Simulation summary

According to rSCAN, Ni$_{2}$GeSi (Pmn2$_{1}$, No. 31) has a computed band gap of 0.0 eV.

At the GGA-PBE level, Hf$_{4}$TiN$_{5}$ (C2/m, No. 12) shows a density of states within about 0.2 eV of the Fermi level of 0.353 states/eV per atom.